Simulation summary

## BaPdZn2 [R-3m], +1.2% biaxial strain in the (0001) plane
HSE06 results
lowest optical phonon at the zone centre (negative if imaginary): 47.74 cm⁻¹